hybrid DFT (HSE06) run on C vacancy near the interface of SiO2 on 4H-SiC(1-100), on the 4H-SiC side, 5.6 Å from interface 1, site with 4 Si nearest neighbors (remark: one site in one model; a metastable level; this method missed its lab check) finished: 0/-1 trap level above the valence band edge of 4H-SiC = 2.66 eV, thermodynamic charge-transition level ε(0/-1) below the conduction-band minimum of 4H-SiC = 0.48 eV, 0/-1 CTL referenced to the VBM of amorphous SiO₂ = 4.81 eV, separation between the amorphous SiO₂ conduction-band edge and the 0/-1 trap level, EC − Et = 2.66 eV